CsPaTeO6 (space group #74) by r2SCAN -> Cs 5p orbital occupancy per atom 6.0, barycentre of the filled part of the Cs 5p band referenced to the valence band edge Ev -6.66 eV, Pa 6d orbital occupancy per atom 1.6, barycentre of the filled part of the Pa 6d band referenced to the valence band edge Ev -3.15 eV, Pa 5f orbital occupancy per atom 1.5, barycentre of the filled part of the Pa 5f band referenced to the valence band edge Ev -1.83 eV
yttrium iridium gallium silicide Y2Ir3GaSi4 (space group #115) by r2SCAN -> plasma frequency ωp 4.47 eV, rms band velocity at the Fermi level 5.34 ×10⁵ m/s, resistivity–mean free path product (ρλ) 13.9 ×10⁻¹⁶ Ω m², ωp,min 2.53 eV, maximum plasma energy ħω_p 5.17 eV, ρ × λ (best axis) 10.6 ×10⁻¹⁶ Ω m²
barium chromium oxide BaCr2O4 (space group #59) by r2SCAN+U -> net spin moment 0.00 Bohr magnetons per atom
Y3Ni2Ga7 intermetallic (space group #65) by r2SCAN -> Y 4d orbital occupancy per atom 2.1, mean energy of the filled yttrium 4d states measured from the Fermi level -2.39 eV, Ni 3d orbital occupancy per atom 8.8, mean energy of the filled nickel 3d states measured from the Fermi level -2.16 eV, Ga 4s orbital occupancy per atom 1.1, mean energy of the filled gallium 4s states measured from the Fermi level -6.45 eV
MgAgAu2 intermetallic (space group #225) by r2SCAN -> plasma frequency ωp 8.59 eV, rms band velocity at the Fermi level 13.7 ×10⁵ m/s, resistivity–mean free path product (ρλ) 9.17 ×10⁻¹⁶ Ω m²
KNaPaI6 (space group P-31c) by r2SCAN+rVV10 -> atomic volume 44.6 Å^3/atom
potassium lanthanum yttrium sulfide K3La2YS6 (space group #12) by r2SCAN+rVV10 -> b-axis electron effective mass 0.64 m_0, effective electron mass at 8° to the a* axis 0.65 m_0, me* (8° from [001]) 0.72 m_0
silver mercury tin bromide Ag2HgSn2Br6 (space group #2) by r2SCAN+rVV10 -> average Bader volume per Ag atom 20.4 Å³, average Bader volume per Hg atom 32.0 Å³, average Bader volume per Sn atom 24.2 Å³, average Bader volume per Br atom 32.9 Å³
potassium barium protactinium sulfide KBa2PaS5 (space group #71) by r2SCAN+rVV10 shifted to the HSE06 gap -> refractive index in the long-wavelength limit 2.19, ion-clamped dielectric constant 4.81, index of refraction n for 589 nm light 2.35, long-wavelength birefringence 0.101, Δn(589 nm) 0.107, optical absorption edge at 1 μm⁻¹ (direct transitions only) 2.72 eV
thallium palladium fluoride TlPdF6 (space group #2) by r2SCAN -> atomic volume 14.2 Å^3/atom
Y2PtGeSi (space group #12) by r2SCAN -> volume magnetization μ0M 0.056 T, spin polarization ratio at the Fermi level 53 %
TaRh2 (space group I41/amd) by r2SCAN -> average QTAIM charge of Ta 1.44 e, average QTAIM charge of Rh -0.72 e
C2H5KN3O3PS2 (space group #2) by HSE06 -> calculated band-gap energy 4.70 eV
calcium copper aluminum silicide Ca3CuAl3Si2 (space group #189) by r2SCAN -> Vzz(Si) -5.08 ×10²¹ V/m², asymmetry parameter η of the Si EFG tensor 0.00
C13H11FO4 (space group #2) by r2SCAN+rVV10 -> effective electron mass at 7° to the [1−10] direction 4.0 m_0, effective electron mass at 9° to the [110] direction 20 m_0
magnesium indium niobium nitride Mg2InNbN4 (space group #31) by r2SCAN -> elastic stiffness C11 232 GPa, elastic stiffness C12 108 GPa, elastic stiffness C13 101 GPa, elastic stiffness C22 217 GPa, elastic stiffness C23 92.1 GPa, elastic stiffness C33 181 GPa
lanthanum magnesium titanate (space group #12) by r2SCAN shifted to the HSE06 gap -> optical absorption edge at 1 μm⁻¹ (direct transitions only) 5.06 eV, calculated onset–gap separation (E_onset − E_gap) 0.09 eV, optical absorption edge at 10 μm⁻¹ (direct transitions only) 5.19 eV, α at 589 nm (direct transitions only) 0.00 per μm, ideal PCE at 0.5 μm absorber thickness (direct transitions only) 0.0 %
Ca2Ag4In5 intermetallic (space group #71) by r2SCAN -> unscreened Drude ħω_p 4.89 eV, smallest eigenvalue of the unscreened plasma frequency tensor 4.65 eV, lowest plasmon energy ħω_pl 10.86 eV, localized surface plasmon resonance quality factor −ε1/ε2 at 633 nm 0.42, total solar absorptance of an opaque surface 30 %, visible light transmittance of a 10 nm film 21 %
La6Zn7 intermetallic (space group #166) by r2SCAN -> average Bader volume per La atom 27.0 Å³, average Bader volume per Zn atom 21.4 Å³
KLaSiTe4 (space group #4) by r2SCAN with spin–orbit coupling -> valence-band spin splitting 31 meV, k-linear spin-splitting coefficient of the valence band 0.43 eV Å, conduction-band spin splitting 7 meV, spin-splitting parameter α of the conduction band 0.11 eV Å
thallium gadolinium copper fluoride TlGdCu2F8 (space group #97) by r2SCAN+U -> Vzz(Cu) -16.2 ×10²¹ V/m², asymmetry parameter η of the Cu EFG tensor 0.06, Cu quadrupolar coupling constant CQ (absolute value) 86.4 MHz, highest ν_NQR(Cu) 43.2 MHz, Vzz(F) 9.21 ×10²¹ V/m², asymmetry parameter η of the F EFG tensor 0.36
(NO2)BF4 (space group #14) by r2SCAN+rVV10 -> elastic stiffness C11 40.5 GPa, elastic stiffness C12 9.8 GPa, elastic stiffness C13 25.4 GPa, elastic stiffness C22 37.0 GPa, elastic stiffness C23 11.3 GPa, elastic stiffness C33 33.3 GPa
BaSrMgRh intermetallic (space group #160) by r2SCAN+rVV10 -> dip position in the reflection spectrum 580 nm, dip reflectivity R_dip 46 %
HgCd2SeS2 (space group #36) by r2SCAN+rVV10 -> hole mass along the a-axis 0.89 m_0, b-axis hole effective mass 0.93 m_0, hole effective mass along [001] 1.4 m_0